DFT results

Crystal  Symmetry  System  Functional  Orbital part of the moment on the most strongly magnetic element [Bohr magnetons]  Strain-induced change in total energy [meV atom⁻¹]  σ (uniaxial, tension positive) [GPa]
MnAu₂Sn  No. 225  uniaxial [111] strain of -0.75%  DFT-PBEsol  -0.007  0.301  -0.685